{"compound": "Mg3Y3PtCuZn", "space_group": "P3", "system": "Mg_i[0] defect, 27-atom cell, μ_i = μ_i(pure element)", "method": "WC", "remark": "doubtful: it includes the strain energy of another functional's geometry", "ΔE_f [eV]": 1.84}
{"compound": "AlB2-type yttrium disilicide", "method": "HSE12", "density of electronic states g(E) within roughly 0.4 eV on either side of the Fermi level [states/eV per atom]": 0.411}
{"compound": "YRu2CP (100) surface", "space_group": "Cmcm", "system": "3.7 Å slab", "method": "optB88-vdW", "remark": "doubtful: it includes the strain energy of another functional's geometry", "surface energy σ [J/m²]": 1.98}
{"compound": "scheelite-type ScVO4", "space_group": "I41/a", "system": "(001) surface, 13.2 Å film", "method": "vdW-DF-cx", "E_vac − E_CBM [eV]": 5.38}
{"compound": "Ta3W4Mo", "space_group": "P4/mmm", "system": "Zr substituting for Ta (site 2 of 2), 1 in 12", "method": "DFT-r2SCAN", "density of electronic states g(E) within roughly 0.4 eV on either side of the Fermi level [states/eV per atom]": 0.577}
{"compound": "ordered K0.5Li0.5CuBr2 (001) surface", "space_group": "I222", "system": "12.5 Å slab", "method": "vdW-DF3-opt2", "E_vac − E_CBM [eV]": 3.49}
{"compound": "Nb3Si2", "space_group": "P4/mbm", "system": "Ir_Nb defect (6-fold site), 16.7% Ir substitution", "method": "rSCAN", "remark": "doubtful: the average over energy may be far from the value at the Fermi level itself, and can even change the other way", "density of electronic states g(E) within roughly 0.4 eV on either side of the Fermi level [states/eV per atom]": 0.584}
{"compound": "Cs2RbMnO4 (100) surface", "space_group": "Imm2", "system": "6.3 Å slab", "method": "DFT-r2SCAN", "E_vac − E_CBM [eV]": 1.42}
{"compound": "Ta3VO10", "space_group": "P1", "method": "DFT-r2SCAN", "crystallographic density D_x [g cm⁻³]": 7.721, "mean nearest-neighbour (NN) spacing [Å]": 1.842, "length of lattice vector a [Å]": 4.817, "length of lattice vector b [Å]": 5.486, "lattice parameter c [Å]": 6.727, "mean separation ⟨d⟩ between tantalum and its 6 closest neighbors [Å]": 2.003}
{"compound": "Mn2Fe2PtNi", "space_group": "Amm2", "method": "PBEsol+DMFT", "largest long-lived d-shell local moment in the paramagnetic state [Bohr magnetons]": 2.145, "max. d-shell μ_inst [Bohr magnetons]": 2.829, "quasiparticle mass enhancement": 3.489}
{"compound": "SrPtIn (001) surface", "space_group": "P213", "system": "10.5 Å slab", "method": "r2SCAN+SOC", "electron work function [eV]": 3.57}
{"compound": "Cs2ZnF5", "space_group": "P4/mmm", "system": "Va_Cs[0] defect, 32-atom cell, μ_i = μ_i(pure element)", "method": "DFT-HSE06", "remark": "doubtful: it includes the strain energy of another functional's geometry", "ΔE_f [eV]": 7.11}
{"compound": "RhGe4", "space_group": "P3121", "method": "DFT-PBEsol", "volume [Å3/atom]": 17.2}
{"compound": "ordered Mo0.25W0.75Rh2", "space_group": "Cm", "method": "DFT-r2SCAN", "mean separation ⟨d⟩ between molybdenum and its 12 closest neighbors [Å]": 2.720, "mean separation ⟨d⟩ between tungsten and its 12 closest neighbors [Å]": 2.719}
{"compound": "Sc8AgGa2", "space_group": "C2/m", "system": "(110) surface, 13.3 Å film", "method": "DFT-HSE06", "calculated energy band gap [eV]": 0.00}
{"compound": "TiGa2", "system": "(001) film, about 12 Å thick, with In for the outermost Ga", "method": "DFT-PBEsol", "density of electronic states g(E) within roughly 0.2 eV on either side of the Fermi level [states/eV per atom]": 0.464}
{"compound": "La3Si2N3O4", "space_group": "I-4m2", "system": "Va_La[0] defect (12-fold site), supercell of 60 atoms", "method": "DFT-r2SCAN", "remark": "doubtful", "net spin magnetization integrated over the cell [Bohr magnetons]": 0.327, "maximum site-projected spin moment [Bohr magnetons]": 0.054}
{"compound": "Ga7AlAs8", "space_group": "Fmm2", "system": "In substituting for Ga (site 2 of 3), 1 in 14", "method": "Hartree-Fock", "calculated widest gap in the density of states around E_F [eV]": 7.351, "calculated E_LUMO − E_HOMO [eV]": 7.351}
{"compound": "AgAlTe2", "space_group": "I-42d", "system": "Mo substituting for Al, 1 in 8", "method": "MACE-MPA-0+D3(BJ) (machine-learned potential)", "energy of substitution [eV]": 2.72}
{"compound": "La2Au4ZnGa3", "space_group": "P-4m2", "system": "In substituting for Ga (5-fold site), 1 in 12", "method": "PET-OMat-S (machine-learned potential)", "energy of substitution [eV]": 0.39}
{"compound": "HfAu2Al", "space_group": "P63/mmc", "system": "(10-10) surface, 7.6 Å film", "method": "DFT-PBEsol", "surface energy σ [J/m²]": 1.84}
{"compound": "Y2SnN", "space_group": "R-3m", "method": "mBEEF", "density of electronic states g(E) within roughly 0.2 eV on either side of the Fermi level [states/eV per atom]": 0.266, "average Fermi velocity [10⁵ m/s]": 6.003}
{"compound": "NbMoCr3C2", "space_group": "Cm", "method": "OFR2", "ΔE_f [eV per atom]": -0.16}
{"compound": "Ti3RhCo4Ir4", "space_group": "P2/m", "method": "mBEEF", "density of electronic states g(E) within roughly 0.4 eV on either side of the Fermi level [states/eV per atom]": 0.602, "spin polarization near E_F [%]": -23.12, "maximum site-projected spin moment [Bohr magnetons]": 1.792}